DFT results

According to ωB97M-V//ωB97X-D3(BJ), MoFCl₃⁺ formation from gas-phase MoFCl₄ (e⁻ + MoFCl₄ → MoFCl₃⁺ + Cl + 2e⁻) (remark: not checked against measurements) has a reaction threshold energy from thermochemistry at 0 K of 11.04 eV.
According to transition-state theory on HSE06-D3(BJ)//r2SCAN+rVV10, the reaction Ru(tmm)(CO)3 → Ru(tmm)(CO)2* + CO (Ru(tmm)(CO)3 = tricarbonyl(trimethylenemethane)ruthenium) at a full inhibitor layer of trichloro(propyl)silane (bound by Si(nPr)Cl3 + H* → SiC3H7Cl2* + HCl; 2.6 per nm²) on amorphous Si3N4 with 4.3 NH2 and 4.3 NH per nm² (1.16 nm² cell, gas at 10 Pa) (remark: not checked against measurements; a higher saddle may lie on the way; from a constrained structure, not a true saddle; its edge-sharing tetrahedra may be unusually reactive; one patch of a glass that a learned potential made; the slab has a lower form; with estimated vibrations) has a log10 of the site-normalised net rate (s⁻¹) at 150 °C, parallel reactions not considered of -23.4, a log10 of the site-normalised net rate (s⁻¹) at 250 °C, parallel reactions not considered of -19.0 and a log10 of the site-normalised net rate (s⁻¹) at 350 °C, parallel reactions not considered of -16.0.
According to r2SCAN+rVV10//rev-vdW-DF2, the reaction Mo((CH3)3CN)2(N(CH3)2)2* → Mo(CH3C(CH2)(CH3)N)((CH3)3CN)(N(CH3)2)2* + H* on Mo(110) precovered with 1.7 N(CH3)2 per nm² (1.75 nm² cell) (remark: the same calculation in rev-vdW-DF2 missed its lab check on clean surfaces' barriers) has an activation energy from the adsorbed reactant of 0.56 eV, a saddle-point energy with respect to the gaseous reactant of -4.08 eV and a ΔEa,app (covered − clean), with gas-phase reference states of 0.39 eV.
At the r2SCAN+rVV10 level, HfO₂ + 6.25 at.% Ce (cation basis), orthorhombic Pbca, antipolar (clamped to the polar phase's (111) plane at -1% biaxial strain, in its own lowest orientation, one quasi-random Hf30Ce2O64 cell) shows an effective coordination of Ce atoms of 6.8, a mean Ce bond length of 2.252 Å, an effective coordination of Hf atoms of 6.9, a mean Hf bond length of 2.131 Å, an effective coordination of O atoms of 3.4 and a mean O bond length of 2.134 Å.
According to ωB97M-V//ωB97X-D3(BJ), the gas-phase dissociation MgHEt → MgH + C2H5 (remark: not checked against measurements) has a BDE at 0 K of 2.47 eV.
According to r2SCAN+rVV10, wurtzite AlN doped with 8.33% In on the cation sites ((0001) film at 0% biaxial strain, one quasi-random Al44In4N48 cell, uniform polarization reversal through the layered hexagonal structure) has a volume per cation site (TS) of 19.29 Å³, a c/a ratio in the transition-state geometry of 1.441 and a computed bandgap energy (at the transition state) of 3.49 eV.
At the HSE06-D3(BJ)//r2SCAN+rVV10 level, the reaction O-H* + O-Hf(NEt2)3* → (O)2Hf(NEt2)2* + HNEt2 (later ligand exchange; following O-H* + Hf(NEt2)4 → O-Hf(NEt2)3* + HNEt2; the grafted Hf is bonded to one O of the surface) on amorphous SiO₂ with 4.1×10¹⁴ OH/cm² (1.45 nm² cell) (remark: not checked against measurements; may be largely strain; one patch of a glass that a learned potential made) shows a reaction energy including product desorption of -0.02 eV, a ΔEr to the adsorbed product state, prior to desorption of -0.57 eV and an energy cost of desorbing the gaseous product from the surface of 0.55 eV.
According to rev-vdW-DF2, methanol adsorbed on clean Ta(110) (coverage 0.81 per nm², reacted: split into CH3O (on Ta) and H (on Ta), 1 O-H bond opened) (remark: the same calculation in r2SCAN+rVV10 missed its lab check; other products may be lower) has a reactive chemisorption energy, gas-phase reference (negative = exothermic) of -3.28 eV.
At the ωB97X-D3(BJ) level, the reactant complex of the gas-phase reaction CoCp(CO) + HOSiH2OSiH2OH → CoH(OSiH2OSiH2OH)Cp(CO) (triplet; second reactant: a molecular model of a pair of neighbouring silanols; surface modeled: silica) shows an entropy difference ΔS vs. free reactants (298 K, 1 bar) of -183.3 J/(mol K), a net charge of the first reactant fragment from Hirshfeld population analysis of -0.07 e and a net spin population on the first reactant fragment of 1.95.
At the r2SCAN+rVV10 level, the reaction O-H* + AlMe3 → O-AlMe2* + CH4 (first ligand exchange) on hydroxylated monoclinic HfO2(001), with 7.6 bridging OH per nm² (1.06 nm² cell) (remark: not checked against measurements) shows a binding energy of the reactant to the surface (negative if bound) of -1.86 eV, a reaction energy from separated reactants to separated products of -2.39 eV, a net energy change from isolated reactants to isolated products at the most favorable site examined of -3.35 eV, a ΔE (separated reactants → adsorbed products, before desorption) of -2.67 eV and a ΔE for desorption of the volatile product of 0.28 eV.
According to LAK on r2SCAN geometries, an O atom (bonded to 1 In, 1 Ga and 1 Zn; 3.66 Å from the defect) at interstitial H (charge -1; as H on metal; nearest metals Zn at 1.8 Å, In at 1.9 Å, Ga at 2.7 Å, In at 3.2 Å and Ga at 3.2 Å) in amorphous In-Ga-Zn oxide (In:Ga:Zn = 1:3:2) (remark: such values missed their lab check; a learned potential made the glass; usually not the lowest form at this charge) has an oxygen-17 quadrupolar coupling C_Q of 4.93 MHz.
According to DFT (PBEsol), wurtzite GaN with Sc on 25% of the cation sites, with the dopants filling whole columns along c (stress-free, Ga36Sc12N48 cell, single domain) (remark: not checked against measurements) has an elastic stiffness C11 of 287 GPa, an elastic stiffness C12 of 136 GPa, an elastic stiffness C13 of 113 GPa, an elastic stiffness C33 of 271 GPa and an elastic stiffness C44 of 76 GPa.